{"formula": "ordered InP0.5As0.5", "sg": "Pm, #6", "xc": "BLYP", "remark": "doubtful: it includes the strain energy of another functional's geometry", "energy relative to the Pm order with 44% unlike pairs [meV/atom]": -0.672}